crystal	symmetry	case	method	remark	result
solid Sr(C11H14F6NO3)2 (C11H14F6NO3 has SMILES CCOCCOCCN=C(C=C([O-])C(F)(F)F)C(F)(F)F)	-	molecular crystal, P21, Z = 4 (primitive cell), model packing from the Ba analogue, not an observed structure	rev-vdW-DF2	-	ρ_calc 1.725 g/cc; unique-axis cell parameter 14.305 Å
amorphous 1:1:2 indium-gallium-zinc oxide	-	Zn atom (bonded to 4 O; 3.53 Å from the defect) at an O vacancy holding one H (charge -1; as H on metal; the missing O was bonded to 1 In and 3 Zn; nearest metals Zn at 1.7 Å, In at 1.8 Å, Zn at 2.2 Å, Zn at 2.5 Å and Zn at 3.5 Å)	HSE06 on r²SCAN geometries	such values missed their lab check; a learned potential made the glass; it may ionize in a larger cell; metals trap two of the electrons, and in HSE06 such forms are almost never as stable as charge +1	C_Q(⁶⁷Zn) -15.8 MHz
surface reaction NH3(ads) + I(ads) → NH2(ads) + HI(ads) on Si-terminated HfSi(210) (lattice parameters b < c < a)	-	-	harmonic transition-state theory on r²SCAN+rVV10//rev-vdW-DF2	the same calculation in rev-vdW-DF2 missed its lab check on barriers; a lower minimum lies just before the saddle	log10 of the site-normalized forward rate constant in s⁻¹ at unit coverages, 200 °C -5.4; log10 of the site-normalized forward rate constant in s⁻¹ at unit coverages, 300 °C -2.2; log10 of the site-normalized forward rate constant in s⁻¹ at unit coverages, 400 °C 0.0
β-Si3N4	P63/m	Si on N's site next to Si on N's site, charge -1, spin 1/2, on the N site with 3 Si at a mean 1.73 Å and the N site with 3 Si at a mean 1.73 Å, about C1 symmetry, nucleus: Si with 4 N at 1.72 to 1.80 Å, 2.7 Å from the atom with the most spin	DD-PBE0 on HSE06 geometries	this charge is never the stable one; the isotropic part lacks core polarization	²⁹Si isotropic hyperfine coupling constant 0.74 MHz; ²⁹Si anisotropic hyperfine parameter b (with A∥ = a + 2b) -11.0 MHz
diamond-cubic germanium	Fd-3m	Ir_Ge, charge state -1	PBEsol (partly with r²SCAN force constants) + T-matrix	not checked against measurements; rough, as its electronic state depends on the k-points; the host's gap nearly or wholly closes in this functional; the force constants are rough; sensitive to a small gap between the defect's levels	f_res,min from the phonon scattering phase shifts, sharp or broad resonance 0.74 THz
bare Mo(110)	-	band of the bend of CH bonded to two C and Co (mixed with the C-C stretch of CH bonded to two C and Co; the highest in wavenumber of 6 such; 2 modes per cell) at the reacting site after the step CoCp(CO)2 → Co(C5H5)(CO)* + CO*, 1.1 nm² cell	rev-vdW-DF2	not checked against measurements; the product may have lower forms	IR band intensity per simulation cell (electric field along the surface normal) 0.6 km/mol
bare NiSi(010), in the setting Pnma, whose b is the shortest axis	-	C atom (bonded to 3 H and C; one of 6 alike) of intact adsorbed SiH2(NHtBu)2, coverage 0.44 per nm²	RPBE ΔSCF on r²SCAN+rVV10 geometries	its lab check passed, but had no case like this; the thin slab distorts; the surface is metastable, as it has a lower form; the hole is probably overscreened in this small cell	BE(C 1s) relative to the Fermi edge with single-line experimental calibration 285.60 eV
Ru(0001), with a quarter layer of O in hcp hollows (2×2)	-	band of the C-H stretch of CH3 bonded to N (the 3rd highest in wavenumber of 4 such; one mode per cell) at the reacting site after the step Hf(NMe2)4 → Hf(NMe2)3* + NMe2*, cell covering 1.0 square nanometres	r²SCAN+rVV10	the product may have lower forms	mean bond distance of the stretching bonds 1.111 Å; bond-parallel Cartesian force constant k∥ between the two bonded atoms 24.7 eV/Å²